Computed values

At the r2SCAN+rVV10 level, the 180° (100) domain wall of tetragonal KNbO3 (-1% biaxial strain, ⊥ Ps) shows a lav(Nb), domain interior of 2.003 angstrom, a lav(K), domain interior of 2.826 angstrom, a mean bond length of Nb at the wall of 2.003 angstrom, a mean bond length of K at the wall of 2.825 angstrom, an avg. K bond length, DW migration TS of 2.825 angstrom and an avg. Nb bond length, DW migration TS of 1.997 angstrom.